Calculated properties

r2SCAN+rVV10 predicts that Hf(OMe)4 adsorbed on Si0.5Ge0.5(100)-(2×1), with one H on each dimer atom (coverage 0.82 per nm², reacted: its Hf on 1 Ge, 1 of its O on 1 Si, inserted into a surface bond, and in the surface 1 Ge-Si bond opened) (remark: not checked against measurements; one random arrangement of the alloy; counts from the monomer, though the vapour can be largely dimers; other products may be lower) has a reactive adsorption energy from the gas (negative if exothermic) of -0.62 eV.
ωB97M-V//r2SCAN+rVV10 gives NF3 adsorbed on dried amorphous SiO2, with strained, exposed Si and 1.4 free OH per nm² (coverage 0.69 per nm², reacted: split into NOF (with O from the surface, unbound) and 2 × F (on Si), 2 F-N bonds opened) (remark: the same calculation in r2SCAN+rVV10 missed its lab check; one small patch, and a learned potential made the glass; the surface is metastable, as it has a lower form; other products may be lower) a reactive adsorption energy from the gas (negative if exothermic) of -5.33 eV.
r2SCAN+rVV10 gives RuO4 on mono-H-terminated Si(100)-(2×1), both dimer atoms carrying one H each (coverage 0.85 per nm², reacted: split into RuO2 (on Si) and 2 × O (on Si), 2 Ru-O bonds opened) (remark: not checked against measurements; other products may be lower) a reactive adsorption energy from the gas (negative if exothermic) of -7.09 eV.
HSE06-D3//r2SCAN+rVV10 gives atomic O adsorbed on chlorinated α-Al2O3(0001), with 5.1 terminal Cl and 5.1 bridging OH per nm² (coverage 0.73 per nm², reacted: OCl (with Cl from the surface, on Al)) (remark: not checked against measurements; other products may be lower) a reactive adsorption energy from the gas (negative if exothermic) of -2.38 eV.
r2SCAN+rVV10 gives ClF3 on the rutile TiO2 (110) surface, bare (coverage 0.87 per nm², reacted: split into F2Cl (on O) and F (on Ti), 1 Cl-F bond opened) (remark: not checked against measurements; depends on the slab's thickness; other products may be lower) a reactive adsorption energy from the gas (negative if exothermic) of -1.84 eV.
RPBE-D3//r2SCAN+rVV10 gives BCl3 precursor or reactant on an unpassivated monoclinic HfO2(001) surface (coverage 0.95 per nm², reacted: split into BCl2 (on Hf and O) and Cl (on Hf), 1 B-Cl bond opened) (remark: not checked against measurements; the surface is metastable, as it has a lower form; other products may be lower) a reactive adsorption energy from the gas (negative if exothermic) of -3.38 eV.
RPBE gives adsorbed SiH2 on bare Mo(110) (coverage 0.89 per nm², reacted: split into SiH (on Mo) and H (on Mo), 1 Si-H bond opened) (remark: the same calculation in r2SCAN+rVV10 missed its lab check; other products may be lower) a reactive adsorption energy from the gas (negative if exothermic) of -4.07 eV.
vdW-DF2 gives adsorbed GaCl3 on bare Ir(111) (coverage 0.98 per nm², reacted: split into GaCl2 (on Ir) and Cl (on Ir), 1 Ga-Cl bond opened) (remark: the same calculation in r2SCAN+rVV10 missed its lab check; counts from the monomer, though the vapour can be largely dimers; other products may be lower) a reactive adsorption energy from the gas (negative if exothermic) of -1.56 eV.
rev-vdW-DF2 gives SF6/(2×2)-O/Ru(0001) with a quarter monolayer of hcp-site O (coverage 0.99 per nm², reacted: split into SF3 (unbound) and 3 × F (on Ru), 3 S-F bonds opened) (remark: not checked against measurements; other products may be lower) a reactive adsorption energy from the gas (negative if exothermic) of -2.20 eV.